Calculated properties

- melt-quenched amorphous InGaZnO4 (quench rate 270 K/ps), O atom (neighbours Ga at 1.87 Å (which has 4 O), In at 2.08 Å (5 O), In at 2.17 Å (4 O), Zn at 2.37 Å (6 O); 3.44 Å from the defect) at an O vacancy (charge +1; the missing O was bonded to 2 In, 1 Ga and 1 Zn; nearest metals In at 1.9 Å, Zn at 2.3 Å, In at 2.8 Å, Ga at 3.3 Å and Ga at 3.4 Å): LAK on r2SCAN geometries (remark: not checked against measurements; a learned potential made the glass; it may ionize in a larger cell; this form is never the stable one in HSE06) isotropic ¹⁷O hyperfine coupling -81.0 MHz, principal ¹⁷O hyperfine value (smallest in size) -71.0 MHz, principal ¹⁷O hyperfine value (middle in size) -71.0 MHz, principal ¹⁷O hyperfine value (largest in size) -102 MHz